Simulation summary

Within optB88-vdW, Li2GeMoO6 in R-3 (+1.5% shear strain between [11-20] and [1-100]) is found to have a strain energy E<sub>s</sub> of 0.764 meV/atom and a shearing stress of 1.666 GPa.

ZnMgO<sub>2</sub> in R3m, rhombohedral was studied in PBE+D3(BJ), where its volume per atom equals 12 A^3/atom.

rhombohedral double perovskite BiBa<sub>2</sub>SbO<sub>6</sub> (+1.6% (10-10) biaxial strain, out-of-plane dimension fixed) was studied in HSE06@PBE, where its calculated band gap E<sub>g</sub> equals 2.8 eV.

MoZrSr<sub>3</sub>O<sub>7</sub> in I4mm, tetragonal was studied in GGA-PBE, where its ΔH<sub>f</sub> equals -2.8 eV atom⁻¹.